Simulation summary

transition-state theory on rev-vdW-DF2//r2SCAN+rVV10 run on clean Cu(111) surface, HfI4 adsorbed on a full inhibitor layer of acetic acid (bound by AcOH → C2H3O2* + ½ H2; 6.7 per nm²), less one molecule per cell,, lateral cell area: 1.48 nm² (remark: not checked against measurements; with estimated vibrations) finished: log10 k_des (k_des in s⁻¹) for desorption of the intact molecule at 150 °C = 12.2
transition-state theory on optB88-vdW//r2SCAN+rVV10 run on OH-terminated amorphous SiO2 (4.1 OH nm⁻²), tetrakis(dimethylamido)hafnium adsorbed on a full inhibitor layer of trimethoxy(propyl)silane (bound by Si(nPr)(OMe)3 + H* → SiC5H13O2* + CH4O; 2.8 per nm²), lateral cell area: 1.45 nm² (remark: not checked against measurements; one patch of a glass that a learned potential made; the slab has a lower form; with estimated vibrations) finished: log10 k_des (k_des in s⁻¹) for desorption of the intact molecule at 150 °C = 9.2, log10 k_des (k_des in s⁻¹) for desorption of the intact molecule at 250 °C = 11.1, log10 k_des (k_des in s⁻¹) for desorption of the intact molecule at 350 °C = 12.4
transition-state theory on ωB97M-V//r2SCAN+rVV10 run on 2×1 reconstruction of Si(100) with one NH2 and one H coadsorbed on each dimer and NH2 at the same end of every dimer in a row, (dimethylamino)trimethylsilane adsorbed, lateral cell area: 1.18 nm² (remark: not checked against measurements) finished: log10 k_des (k_des in s⁻¹) for desorption of the intact molecule at 150 °C = 11.2, log10 k_des (k_des in s⁻¹) for desorption of the intact molecule at 250 °C = 12.3
transition-state theory on rev-vdW-DF2//r2SCAN+rVV10 run on clean Ru(0001) surface, (benzene)(1,3-cyclohexadiene)ruthenium adsorbed on a full inhibitor layer of butanethiol (bound by BuSH → C4H9S* + ½ H2; 5.7 per nm²), less one molecule per cell,, lateral cell area: 1.57 nm² (remark: not checked against measurements; with estimated vibrations) finished: log10 k_des (k_des in s⁻¹) for desorption of the intact molecule at 150 °C = 12.7
transition-state theory on ωB97M-V//r2SCAN+rVV10 run on AlN(0001) surface (3/4 ML NH2 + 1/4 ML NH3 atop Al) bearing N-MoF5* formed from N-H* and MoF6 with release of HF, H2 adsorbed, lateral cell area: 1.00 nm² (remark: not checked against measurements; the polar slab has an unscreened field; the precursor's own reaction is doubtful; the reference surface relaxed to a lower form) finished: log10 k_des (k_des in s⁻¹) for desorption of the intact molecule at 150 °C = 12.9, log10 k_des (k_des in s⁻¹) for desorption of the intact molecule at 250 °C = 13.0, log10 k_des (k_des in s⁻¹) for desorption of the intact molecule at 350 °C = 13.0, log10 k_des (k_des in s⁻¹) for desorption of the intact molecule at 450 °C = 13.0
transition-state theory on r2SCAN+rVV10 run on bare W(110), Mo(CO)6 adsorbed on a full inhibitor layer of ethanol (bound by EtOH → C2H5O* + ½ H2; 6.7 per nm²), less one molecule per cell,, 1.48 nm² cell (remark: not checked against measurements; the reference layer relaxed to a lower form; with estimated vibrations) finished: log10 k_des (k_des in s⁻¹) for desorption of the intact molecule at 150 °C = 12.9
transition-state theory on ωB97M-V//r2SCAN+rVV10 run on amorphous Si3N4 with 4.3 NH2 and 4.3 NH per nm², carrying the product of Ru(tmm)(CO)3 → Ru(tmm)(CO)2* + CO, H2 adsorbed, 1.16 nm² cell (remark: not checked against measurements; one patch of a glass that a learned potential made; the slab has a lower form) finished: log10 k_des (k_des in s⁻¹) for desorption of the intact molecule at 150 °C = 12.8, log10 k_des (k_des in s⁻¹) for desorption of the intact molecule at 250 °C = 12.9, log10 k_des (k_des in s⁻¹) for desorption of the intact molecule at 350 °C = 12.9, log10 k_des (k_des in s⁻¹) for desorption of the intact molecule at 450 °C = 12.9
transition-state theory on optB88-vdW//r2SCAN+rVV10 run on bare TiN(100), tetrakis(dimethylamido)molybdenum adsorbed on a full inhibitor layer of acetylacetone (enol) (bound by Hacac → C5H7O2* + ½ H2; 3.4 per nm²), 1.78 nm² cell (remark: not checked against measurements; its electronic state is in doubt; with estimated vibrations) finished: log10 k_des (k_des in s⁻¹) for desorption of the intact molecule at 150 °C = 11.1, log10 k_des (k_des in s⁻¹) for desorption of the intact molecule at 250 °C = 12.5